{"compound": "chlorinated m-HfO₂(1̄11) with 2.3 on-top Cl and 6.9 bridge-site Cl per nm²", "system": "recoil ejection of HfCl from the surface, kick along the outward normal to the group HfCl as a whole with ligands that it shared with its neighbours, which has 6 Hf-O, 1 Hf-Cl and 1 Cl-Hf bonds to the surface and whose Hf lies 2.88 Å below the highest atom, 1.31 nm² cell at 0 K, one trajectory after a recoil of 15.58 eV", "method": "r2SCAN molecular dynamics", "remark": "may be off, as the trajectory didn't conserve energy well", "gain in potential energy (at 344.68 fs) [eV]": 11.33, "gain in potential energy (at 392.68 fs) [eV]": 11.53}